Calculations on a (110) slab of ZnIrScY (about 10 Å thick, with Lu for the outermost Sc) with DFT-HSE06 yield a calculated electronic band gap of 0.00 eV.
With DFT-r2SCAN, we obtain for the (001) surface of Rh2Ni (Pmmn) (15.5 Å film) a calculated electronic band gap of 0.00 eV.
With r²SCAN+rVV10, we obtain for the (001) surface of Sr2Bi3 (Pnna) (6.6 Å film) a calculated electronic band gap of 0.00 eV.
With HSEsol, we obtain for HgSnS2(10-10) (P-3m1) (12.6 Å film) a calculated electronic band gap of 0.56 eV.